Simulation summary

Al at the Σ3(111)[1-10] symmetric tilt CTB of fcc Cu, solute in place of Cu, solute density per area 3.01 nm⁻² / r2SCAN meta-GGA (remark: the solute's site lies off the boundary plane) / minimum Al-Cu distance: 2.53 Å / Bader-analysis charge state of the aluminum solute (negative = electrons gained): 1.74 e / Δδn (normal expansion, relative to clean GB): 0.04 Å